| Compound | Space group | Case | Method | Remark | Result |
|---|---|---|---|---|---|
| Y2AuSi | Amm2 | 197Au Mössbauer spectrum | DFT (r2SCAN) | - | QS(Au) 1.55 mm/s; EFG tensor eigenvalue Vzz for Au 13.3 ×10²¹ V/m²; ηQ(Au) 0.78 |
| LaIr3Sn2 | P6/mmm | - | DFT (r2SCAN) | - | absolute value of eQV_zz/h at the iridium nucleus 161 MHz; highest NQR transition frequency for Ir 85.2 MHz |
| Mg2InSbN4 | Pmn21 | antisite In on the Mg sublattice, in equilibrium with the phases into which the crystal would decompose | r2SCAN with HSE06 band edges | further charges may be stable | formation energy with the Fermi level at midgap -0.41 eV |
| Sc4MgIr2Cu | R-3m | - | DFT (r2SCAN) | - | EFG tensor eigenvalue Vzz for Ir -1.40 ×10²¹ V/m²; ηQ(Ir) 0.00 |
| M'-LuTaO4 | P2/c | W-on-Ta substitution | r2SCAN with HSE06 band edges | - | ε(+/0) − Ev 3.96 eV; Ec − ε(+/0) 1.79 eV; ε(0/-) − Ev 4.79 eV; Ec − ε(0/-) 0.96 eV |
| KCd2F6 | P-31m | - | hybrid DFT (HSE06) | - | largest sphere-integrated F moment magnitude 0.21 μ_B; largest sphere-integrated Cd moment magnitude 0.11 μ_B |
| Pnma BaH2(011) on Ia-3 La2O3(110) | - | - | r2SCAN+rVV10 with HSE06 band edges | this method missed its lab check | conduction band discontinuity ΔEc (positive if higher in the film) -0.30 eV |
| CsK2IrO4 | I4/mmm | - | DFT (r2SCAN) | - | EFG tensor eigenvalue Vzz for Ir 26.2 ×10²¹ V/m²; ηQ(Ir) 0.00; absolute value of eQV_zz/h at the iridium nucleus 517 MHz; highest NQR transition frequency for Ir 258 MHz |
| Rb6Au2H3Br | C2/m | 197Au Mössbauer spectrum | r2SCAN+rVV10 | - | QS(Au) 2.35 mm/s; EFG tensor eigenvalue Vzz for Au 22.0 ×10²¹ V/m²; ηQ(Au) 0.22 |
| Mn4AlGeC2 | P-6m2 | - | r2SCAN + spin-orbit coupling | - | magnetocrystalline anisotropy K 0.24 MJ/m³; magnetic anisotropy energy (MAE) 0.034 meV per magnetic atom |
| AuGa2 contact on InAlP2 (110) | - | - | DFT (r2SCAN) | - | interfacial energy σ 0.57 J/m² |
| YbTaF7 | P21/m | - | r2SCAN shifted to the HSE06 gap + spin-orbit coupling | - | 589 nm absorption coefficient due to k-conserving transitions 0.00 per μm; maximum theoretical PV efficiency for a 0.5-micrometer-thick absorber (direct absorption only) 20.4 % |
| Sr2Te3O8 | C2/c | holes | HSE06 + spin-orbit coupling | The holes are so heavy that they may hop rather than move in bands, which the calculation assumes | maximum power factor divided by relaxation time at 600 K 2.9 ×10¹⁰ W/(m K² s); maximum power factor divided by relaxation time at 900 K 3.2 ×10¹⁰ W/(m K² s) |
| C5N2S3Cl3 | P21/c | - | r2SCAN+rVV10 | - | shortest C–N bond length 1.30 Å; nearest-neighbour spacing d(C–C) 1.40 Å; shortest N–S bond length 1.64 Å; shortest C–Cl bond length 1.71 Å; shortest C–S bond length 1.74 Å |
| Cu3Au-type LiAu3 | - | - | DFT (r2SCAN) | - | EFG tensor eigenvalue Vzz for Au -11.1 ×10²¹ V/m²; ηQ(Au) 0.00; absolute value of eQV_zz/h at the gold nucleus 146 MHz; highest NQR transition frequency for Au 73.1 MHz |
| MnSc2Se2S2 | Cm | - | r2SCAN + spin-orbit coupling | - | Mn orbital moment for magnetization along the b axis 0.009 μ_B; Mn orbital moment for magnetization along [−0.02 0 1] 0.009 μ_B |
| Pnma LaScO3 (001)/Pm-3m SrZrO3 (110) | - | - | r2SCAN+rVV10 | - | interface dipole -0.45 eV |
| Ni5Ir2Zn | Fmm2 | - | r2SCAN + spin-orbit coupling | - | Ir orbital moment for magnetization along the b axis 0.056 μ_B; Ir orbital moment for magnetization along the c axis 0.098 μ_B |
| Na2Ce2US6 | C2/m | - | r2SCAN+rVV10 | - | energy separation between the spin-up and spin-down valence band maxima 2.06 eV; width of the fully spin-polarized energy window above the CBM 0.80 eV |
| HgBeTe2 | Cm | - | r2SCAN+rVV10 | - | Hg a-axis RMS displacement at 298 K 0.163 Å; u_rms(Hg) along b at 298 K 0.171 Å; root-mean-square displacement of mercury along the c axis at 298 K 0.143 Å; Be a-axis RMS displacement at 298 K 0.115 Å; u_rms(Be) along b at 298 K 0.123 Å; root-mean-square displacement of beryllium along the c axis at 298 K 0.121 Å |
| I41md TaAs (001)/Cmcm Hf3AlN (010) | - | - | r2SCAN+rVV10 | the work of separation and contact potential missed their lab checks | ideal work of separation (W_sep) 3.28 J/m²; contact potential difference Φ(film) − Φ(substrate) 0.04 eV |
| Ni2CuAuN | P4/mmm | - | DFT (r2SCAN) | - | EFG tensor eigenvalue Vzz for Au -8.06 ×10²¹ V/m²; ηQ(Au) 0.00; absolute value of eQV_zz/h at the gold nucleus 107 MHz; highest NQR transition frequency for Au 53.3 MHz |
| Pt3AuB | R-3m | - | DFT (r2SCAN) | - | EFG tensor eigenvalue Vzz for Pt -5.77 ×10²¹ V/m²; ηQ(Pt) 0.54; EFG tensor eigenvalue Vzz for Au 14.1 ×10²¹ V/m²; ηQ(Au) 0.00; absolute value of eQV_zz/h at the gold nucleus 186 MHz; highest NQR transition frequency for Au 93.2 MHz |
| Pd3AuGa2 | Ibam | - | DFT (r2SCAN) | - | EFG tensor eigenvalue Vzz for Au 13.9 ×10²¹ V/m²; ηQ(Au) 0.36; absolute value of eQV_zz/h at the gold nucleus 184 MHz; highest NQR transition frequency for Au 94.2 MHz |